Computed values

r2SCAN+rVV10 run on polar orthorhombic (Pca21) Hf0.5Zr0.5O2 with Ta on 6.25% of the cation sites and N on 3.12% of the anion sites, stress-free, one quasi-random Hf15Zr15Ta2O62N2 cell, single domain, axis 1 the long one and 3 along the polarization as counted from fluorite (remark: not checked against measurements) finished: elastic modulus C44 = 92 GPa, elastic modulus C55 = 94 GPa, elastic modulus C66 = 133 GPa
LDA run on wurtzite-structure Al₀.₆₇Sc₀.₃₃N with 16.7% of its cation sites occupied by B, (0001)-oriented film at -2% biaxial strain, single Al₂₄Sc₁₆B₈N₄₈ special quasirandom structure (remark: the same calculation in r2SCAN+rVV10 missed its lab check) finished: ion-clamped dielectric constant perpendicular to c = 5.79, εzz^∞ (z ∥ c) = 5.89
r2SCAN ΔSCF on r2SCAN+rVV10 geometries run on bare Si(100) p(2×2) surface with tilted dimers, N atom (in NH2; bonded to 2 H, and to Si of the surface; one of 2 alike) of reacted N2H4 (split into 2 × NH2 (on Si)), adsorption density 0.85 nm⁻² (remark: not checked against measurements; other products may be lower) finished: N 1s BE shift (reference: N attached to N and 2 H in N₂H₄ vapor) = -2.70 eV, N 1s BE shift due to initial-state effects (ref. N bound to 2 H and N in N₂H₄ vapour) = 0.08 eV, final-state contribution to the N 1s core-level shift relative to N bonded to 2 H and N in gas-phase N₂H₄ = -2.78 eV
transition-state theory on r2SCAN+rVV10 run on one Si adatom on TiN(111) fully covered with NH at the bulk-continuation N sites (remark: this method missed its lab check on barriers; an idealized termination) finished: single-path hopping rate in the most favorable direction at 25 °C = 0.061 s⁻¹, single-path hopping rate in the most favorable direction at 100 °C = 42 s⁻¹, single-path hopping rate in the most favorable direction at 250 °C = 73000 s⁻¹, single-path hopping rate in the most favorable direction at 400 °C = 4.5e+06 s⁻¹
r2SCAN with spin–orbit coupling run on Mg₂Cu (space group Fddd, orthorhombic), a shortest, b intermediate, c longest (remark: not checked against measurements) finished: combined area of the spin-up and spin-down Fermi surfaces = 21.7 Å⁻², vF (Fermi-surface average) = 9.42 ×10⁵ m/s, g(EF), electronic density of states per atom at the Fermi level = 0.276 states/(eV atom)
optB88-vdW//rev-vdW-DF2 run on NH₃ adsorbed on the Ir (111) facet (remark: the same calculation in rev-vdW-DF2 missed its lab check) finished: adsorption energy E_ads (negative = bound) = -1.28 eV
transition-state theory on rev-vdW-DF2//r2SCAN+rVV10 run on a-SiO₂ slab with 4.1 surface OH per nm², Mo(CO)6 adsorbed on a full inhibitor layer of trimethoxy(propyl)silane (bound by Si(nPr)(OMe)3 + H* → SiC5H13O2* + CH4O; 2.8 per nm²), less one molecule per cell,, 1.45 nm² surface unit cell (remark: not checked against measurements; one patch of a glass that a learned potential made; the slab has a lower form; with estimated vibrations) finished: Arrhenius activation energy for molecular desorption (250 °C) = 0.45 eV, log10[k_des,mol (s⁻¹)] at 150 °C = 11.0, log10[k_des,mol (s⁻¹)] at 250 °C = 12.1, log10[k_des,mol (s⁻¹)] at 350 °C = 12.8
r2SCAN ΔSCF run on amorphous In-Ga-Zn oxide (In:Ga:Zn = 1:1:2), Ga atom (neighbours O at 1.84, 1.87 and 1.88 Å; H at 1.56 Å; nearest metal Zn at 2.94 Å; 1.56 Å from the defect) at interstitial H (charge -1; as H on metal; nearest metals Ga at 1.6 Å, Ga at 2.4 Å, In at 2.4 Å, Zn at 2.5 Å and Zn at 3.2 Å) (remark: not checked against measurements; a learned potential made the glass; usually not the lowest form at this charge; without the cell's charged background, about 0.2 eV higher per unit of positive charge) finished: Ga 2p core-level binding energy shift relative to the Ga average in the defect-free film = -0.34 eV